Calculations on the (111) surface of MgMo2O4 (Fd-3m) with r²SCAN+U+rVV10 yield a surface energy of 2.05 J/m2.
With r²SCAN, we obtain for the (010) surface of Mo3N2 (Immm) a surface energy of 1.84 J/m2.